Calculated properties

polar orthorhombic (Pca21) HfO2 with Al on 6.25% of the cation sites and W on 3.12% of the cation sites, stress-free, one quasi-random Hf29Al2WO64 cell / r2SCAN+rVV10 / mean Born effective charge of Al 3.44 e / mean Born effective charge of Hf 5.19 e / mean Born effective charge of W 6.67 e / mean Born effective charge of O -2.57 e